{"formula": "Mg diffusion along the coincidence interface of Ir(111) with O-terminated α-quartz SiO2(0001)", "case": "matched at 13:4 surface cells, rotated by 13.9°, SiO2 strained by -0.4% and -0.4%", "xc": "RPBE", "remark": "the same calculation in r2SCAN missed its lab check; an idealized interface; may depend on the cell's width; metastable, as the host can rebuild around the defect; the defect probably lies lower away from the interface", "E_segr vs the solute in its ground-state site in bulk Ir (<0 = bound) [eV]": -2.92}
{"formula": "O migration along the Ti-terminated Ir(111)/TiN(111) coincidence interface", "case": "matched at 16:13 surface cells, rotated by 13.9°, TiN strained by 0.8% and 0.8%", "xc": "DFT-PBEsol", "remark": "the same calculation in r2SCAN missed its lab check; an idealized interface; metastable, as the host can rebuild around the defect", "E_segr vs the solute in its ground-state site in bulk Ir (<0 = bound) [eV]": -3.29}